Calculated properties

dissociative attachment process e + HfF3(OH) → F + HfF2(OH)⁻ in the gas phase / r2SCAN-D4//ωB97X-D3(BJ) (remark: not checked against measurements) / thermochemical threshold at 0 K 6.13 eV
Cd-doped InP (F-43m, 6.1×10²⁰ cm⁻³, 3.12% of In sites substituted), ordered doping with neutral centers, lattice parameters constrained to undoped r2SCAN+rVV10 values, excluding spin-orbit coupling / HSE06 on r2SCAN geometries (remark: this method missed its lab check) / absorption-edge blueshift of the pristine host in the rigid-band approximation (RBA) at equivalent hole doping 0.337 eV / conductivity effective mass of the undoped host with the same number of holes in the rigid-band model 0.496 m_e / unscreened intraband plasma energy ħω_p of the dopant-free host with the Fermi level rigidly shifted to the same hole density 1.31 eV
Y-doped layered hexagonal AlN (16.7% of cation sites, layers held flat), no applied stress, one SQS realization with cell contents Al40Y8N48 / GGA-PBEsol (remark: not checked against measurements) / ΔE vs. wurtzite (B4) 191.0 meV per formula unit
polar Pca2₁ HfO2 containing Mg on 6.25% of cation sites together with compensating O-site vacancies on 3.12% of O sites, film orientation (001), biaxial strain 0%, alloy model: one Hf30Mg2O62 SQS, domain state: single, tensor axes: 1 = long axis, 3 = P direction from the fluorite reference / r²SCAN (remark: not checked against measurements) / piezoelectric strain coefficient d33,f of a clamped thin film, normal to the film plane -1.85 pm/V
amorphous InGaZnO_x (In/Ga/Zn molar ratio 1/3/2), O vacancy (charge +1; the missing O was bonded to 2 Ga and 1 Zn; nearest metals Ga at 1.6 Å, Zn at 1.9 Å, Ga at 2.5 Å, Ga at 3.0 Å and In at 3.5 Å) / HSE06 on r2SCAN geometries (remark: not checked against measurements; a learned potential made the glass; it may ionize in a larger cell; this form is never the stable one in HSE06) / overall ESR hyperfine broadening from In, Ga and H nuclei (standard deviation σ) 116.5 mT / overall ESR hyperfine broadening from In, Ga and H nuclei (standard deviation σ, single dominant nucleus excluded) 36.0 mT / spin delocalization (participation ratio, fraction of the ~170-atom cell) 0.028
borophosphosilicate glass (BPSG) with 3 B and 2 P atoms per 14 Si atoms (Si28B6P4O75 cell), reaction P-O + H2 → P-H + H-O of one molecule with one P-O bond, one typical site, d(P–O) = 1.56 Å, ∠P–O–Si = 143°, attacked P coordination 4 O, leaving O coordination 1 P + 1 Si / PBE0-D3(BJ) on r2SCAN+rVV10 geometries (remark: barely checked against measurements; the glass is a bond-switching model; other bonds change too; probably about 0.2 eV too low, to judge by coupled cluster on molecules; the highest of 2 saddles; the H passes by way of another atom; a higher saddle may lie on the way) / TS energy (relative to the isolated molecule and bare glass) 2.08 eV / energy barrier relative to the most stable pre-reaction complex at the bond 1.82 eV
Cu2O(100) with 5.6 bridging OH per nm² (a model of copper's native oxide), reaction Hf(NMe2)4 → Hf(NMe2)3* + NMe2* (Hf(NMe2)4 = tetrakis(dimethylamido)hafnium) at a full inhibitor layer of 3-hexyne (bound by hexyne + H* → C6H11*; 2.8 per nm²), less one molecule per cell,, 1.43 nm² cell / r2SCAN+rVV10 (remark: not checked against measurements; an unconfirmed saddle) / saddle-point energy relative to the isolated reactants 0.02 eV / activation barrier relative to the adsorbed state 0.86 eV
gaseous RuClBr2, name: dibromochlororuthenium / B2GP-PLYP-D3(BJ)//ωB97X-D3(BJ) / E_el(S = 5/2) − E_el(S = 3/2) 0.34 eV / ΔE_elec (doublet − quartet) 0.53 eV